First-principles data

Calculations on the gas-phase abstraction GaF3 + H → GaF2 + HF with PW6B95-D3(BJ)//ωB97X-D3(BJ) (remark: the same calculation in ωB97M-V missed its lab check on activation energies) yield a ΔH‡(298 K) relative to separated reactants on the doublet surface of 18.9 kJ mol⁻¹. With DFT (r2SCAN), we obtain for the B$_{Si}$–Ni$_{i}$ center in c-elemental silicon (energetically preferred configuration in each charge state) a lowest principal value of the force dipole tensor at defect charge q = -1, Fermi level at the top of the valence band (positive when it dilates the crystal) of -9.2 eV, an intermediate principal value of the force dipole tensor (elastic dipole, positive for dilation of the crystal) in the -1 charge state, E$_F$ at the valence band top of -9.2 eV and a maximum principal elastic dipole, charge -1, E$_F$ − E$_{VBM}$ = 0 (positive for expansion) of -8.6 eV. With r2SCAN+rVV10, we obtain for vacancy-compensated La-doped Pca2₁ Hf$_{0.5}$Zr$_{0.5}$O$_2$, La on 6.25% of cation sites and vacancies on 1.56% of O sites ((111) layer, 0% biaxial strain, one quasi-random Hf$_{15}$Zr$_{15}$La$_2$O$_{63}$ structure, lowest polarization-inversion path found with no constraint on the path, 32 formula units) (remark: not checked against measurements) a ΔE$_{sw}$ (switching barrier) of 40.7 meV per formula unit. With HSE06 on r2SCAN geometries, we obtain for an O atom (neighbours Zn at 1.93 Å (which has 5 O), Zn at 2.00 Å (4 O), Zn at 2.03 Å (4 O), In at 2.18 Å (4 O); 3.02 Å from the defect) at an O vacancy (charge +1; the missing O was bonded to 1 In and 2 Zn; nearest metals Zn at 1.9 Å, In at 2.0 Å, Zn at 2.9 Å, Zn at 3.3 Å and Zn at 3.4 Å) in indium zinc oxide (amorphous, 1 In per 2 Zn) (remark: not checked against measurements; a learned potential made the glass; it may ionize in a larger cell; this form is never the stable one in HSE06) an isotropic ¹⁷O hyperfine constant a$_{iso}$ of -63.5 MHz, a ¹⁷O hyperfine coupling A$_{xx}$ (smallest-magnitude principal value) of -50.2 MHz, an intermediate-magnitude principal value of the ¹⁷O hyperfine tensor of -50.3 MHz and a ¹⁷O hyperfine principal value (largest in magnitude) of -90.2 MHz.